Calculated properties

Task: estimate the rev-vdW-DF2//r2SCAN+rVV10 result for the reaction O-H* + SiMe3(NMe2) → O-SiMe3* + HNMe2 (SiMe3(NMe2) = (dimethylamino)trimethylsilane) on (101)-oriented α-cristobalite SiO2 with single ≡Si–OH groups at a surface concentration of 4.9 nm⁻² (1.63 nm² supercell) (remark: not checked against measurements).
Answer: ΔE, separated reactants → adsorbed products -1.07 eV, ΔE_rxn (separated reactants → separated products) -0.83 eV and energy of desorption of the volatile product 0.23 eV

Task: estimate the optB88-vdW//rev-vdW-DF2 result for SiCl* dissociation to Cl* + Si* over Si-terminated TaSi2(10-12) (remark: not checked against measurements).
Answer: reaction energy with each species adsorbed separately -0.16 eV

Q: What does ωB97M-V//r2SCAN+rVV10 give for the reaction CoCp(CO)2 → Co(CO)2* + C5H5* (CoCp(CO)2 = dicarbonyl(cyclopentadienyl)cobalt) on OH-terminated amorphous Al2O3 (7.2 OH nm⁻²) (1.11 nm² supercell) (remark: not checked against measurements; one patch of a glass that a learned potential made; other bonds change too; the product is barely a minimum; the slab has a lower form)?
A: The ΔE, separated reactants → adsorbed products is 1.14 eV.

Task: estimate the optB88-vdW//r2SCAN+rVV10 result for the reaction Ru(C6H6)(chd) → Ru(C6H6)* + chd (Ru(C6H6)(chd) = (benzene)(1,3-cyclohexadiene)ruthenium) on OH-terminated amorphous Ta2O5 (4.7 OH nm⁻²) (1.27 nm² supercell) (remark: not checked against measurements; one patch of a glass that a learned potential made; the slab has a lower form).
Answer: ΔE, separated reactants → adsorbed products 0.33 eV, ΔE_rxn (separated reactants → separated products) 1.07 eV and energy of desorption of the volatile product 0.74 eV

Q: What does RPBE//rev-vdW-DF2 give for the reaction NiCp2* + H* → Ni(Cp)* + CpH* on Ni-terminated δ-Ni2Si(100) (axes b < a < c) (remark: this method puts whole depositions too far uphill)?
A: The reaction energy with each species adsorbed separately is -2.06 eV.

Task: estimate the RPBE//rev-vdW-DF2 result for the reaction cyclo[CH2CH2CH2CH2CH2CH]* → cyclo[CH2CH2CH2CH2CHCH]* + H* on Ru(10-11) (remark: not checked against measurements).
Answer: reaction energy with each species adsorbed separately -0.61 eV

Task: estimate the optB88-vdW//rev-vdW-DF2 result for the reaction Ni(Cp)* → Ni* + (Cp)* on Ni(111) (remark: this method puts whole depositions too far uphill).
Answer: reaction energy with each species adsorbed separately 0.22 eV

Q: What does r2SCAN+rVV10//rev-vdW-DF2 give for the dissociation of Si2H6* into SiH3SiH2* and H* on the Si-terminated CoSi2(111) surface precovered with 16.1 Si atoms/nm² (surface cell area 1.12 nm²) (remark: not checked against measurements)?
A: The reaction energy with each species adsorbed separately is -1.17 eV.

Task: estimate the rev-vdW-DF2 result for the elementary step HCO* + * → CH* + O* on Ir(211) (remark: not checked against measurements).
Answer: reaction energy with each species adsorbed separately -0.40 eV

Q: What does optB88-vdW//rev-vdW-DF2 give for the reaction Ti(N(CH3)2)2(NH)* → Ti(HN(CH3)2)(N(CH3)2)N* on N/Ti-terminated TiN(100) (remark: this method puts whole depositions too far uphill)?
A: The reaction energy with each species adsorbed separately is 0.96 eV.

Task: estimate the HSE06-D3(BJ)//r2SCAN+rVV10 with a CCSD(T) cluster correction result for the etch step (*Si)SiF3 + HF(g) → *SiH + SiF4(g) (HF breaking the last Si-Si back bond; once the site has reacted with 2 F2) on Si(110) surface with each topmost Si atom bonded to one F atom (1.25 nm² surface cell) (remark: not checked against measurements; may include the relief of strain in an etched pit).
Answer: ΔE (separated reactants → separated products) -2.70 eV, reaction energy before product desorption (relative to isolated reactants) -2.88 eV and E_des of the gaseous product 0.18 eV

Q: What does RPBE//rev-vdW-DF2 give for surface decomposition of SiI3* to SiI2* + I* on the Si termination of tetragonal-phase WSi2(112) (remark: not checked against measurements; a pose with a barely broken bond is lower)?
A: The reaction energy with each species adsorbed separately is -0.44 eV.